Simulation summary

r2SCAN + spin-orbit coupling predicts that CoNi2 (C2/m) has a Co orbital moment for magnetization along [0.82 0 1] of 0.073 μ_B.